With HSE06, we obtain for Ru2SeS3 [R-3, no. 148] a calculated energy gap of 1.4 eV.
With HSE06, we obtain for Gd5Sc3O12 [P2_1/c, no. 14] a calculated energy gap of 6.0 eV.
With DD-r2SCANH, we obtain for Ca6Mg(CO3)7 [R-3, no. 148] a calculated energy gap of 9.7 eV.
Calculations on Rh3IrO6 [R3, no. 146] with r2SCAN yield a calculated energy gap of 0.8 eV.
Calculations on Cs2BiVO6 [P2_1/m, no. 11] with HSE06 yield a calculated energy gap of 2.7 eV.
Calculations on BeCl2 [Pa-3] with PBE0 yield a calculated energy gap of 8.7 eV.
With HSE06, we obtain for TmSbTe [P4/nmm, no. 129] (remark: 4f levels left out) a calculated energy gap of 0.0 eV.
With HSE06+D3, we obtain for Ga5As5H5I2BrCl2 [Pmn2_1, no. 31] a calculated energy gap of 2.2 eV.
With r2SCAN+rVV10, we obtain for ZnIn2GeN4 [Pc, no. 7] a calculated energy gap of 0.8 eV.
Calculations on Sr3Ti2Si(BO3)6 [P-1, no. 2] with DD-RSH-CAM with spin-orbit coupling yield a calculated energy gap of 7.2 eV.
With HSE06, we obtain for CaTm12H4O11F12 [P3m1, no. 156] (remark: 4f levels left out) a calculated energy gap of 2.4 eV.
With r2SCAN, we obtain for LiB3O5 [P21] a calculated energy gap of 7.3 eV. When LiB3O5 (Pna21) is measured, the band gap is 7.75 eV (298 K, direct).
With HSE06, we obtain for Ca3PbTe4 [Pm-3m] a calculated energy gap of 1.6 eV.
With r2SCAN, we obtain for Al3BC [P6_3/mmc, no. 194] a calculated energy gap of 0.7 eV.
Calculations on W3Re2C2N [P-6m2, no. 187] with PBEsol yield a calculated energy gap of 0.0 eV.
With DD-r2SCANH with spin-orbit coupling, we obtain for Cs4TeI2 [I4/mmm, no. 139] a calculated energy gap of 3.6 eV.